CaNiMnO₄ (space group Pmc2₁, no. 26) was studied in r2SCAN+U, quasi-harmonic to first order, where its directionally averaged coefficient of linear thermal expansion α_L at 300 K from r2SCAN+U equals 9.2 10⁻⁶/K, its mean linear thermal expansion coefficient from 300 to 1000 K calculated with r2SCAN+U equals 10.9 10⁻⁶/K, its mean Grüneisen coefficient at 300 K using Hubbard-corrected r2SCAN equals 1.52 and its r2SCAN+U thermal pressure coefficient at 300 K equals 4.72 MPa/K.